Computed values

Compound; Space group; Case; Functional; Remark; Volume [Å³ per atom]
KCo₂S₂; I4/mmm, no. 139; -; PET-OMat-S (machine-learned potential); doubtful: it relaxed to a cell whose proportions differ from the given one's by over 8%; 17.9
In₅N₄P; R3m, no. 160; +2% strain applied along the [112̄0] axis; GGA-PBEsol; -; 17.3
Ta8Mo; I4/mmm; -; HSE06 hybrid DFT; -; 17.8
Ti₃CrB₄; R3̄m, no. 166; -; GGA-PBEsol; -; 10.5
C3H7PO2; P-1; at 4 GPa; HSE06+D3; -; 8.3
WNi₄Al; F4̄3m, no. 216; -; MACE-MPA-0 (machine-learned potential); -; 12.0
SmAsSe; P4/nmm, no. 129; -; GGA-PBEsol; -; 22.4
Mg₇Sn; Fm3̄m, no. 225; (001) plane strained biaxially by +3%; r2SCAN meta-GGA; -; 22.9
Fe4CoNi15; P4/mmm; at 6 GPa; MACE-MPA-0 (machine-learned potential); -; 10.8
HNiOCl; Cm, no. 8; parallel spins; BLYP; -; 14.2
Y2Ge3Si2; C2/m; -; PET-OMat-S (machine-learned potential); -; 20.2
Zr₈V; I4/mmm, no. 139; (001) plane strained biaxially by -1.5%; GGA-PBEsol; -; 20.8